{"formula": "rhombohedral ordered In0.5Ga0.5BiO3", "sg": "R3", "xc": "PBE+D3(BJ)", "remark": "doubtful: it includes the strain energy of another functional's geometry", "energy of mixing from In3GaO6 and Bi3GaO6 in the R3 structure [meV/atom]": -42.69}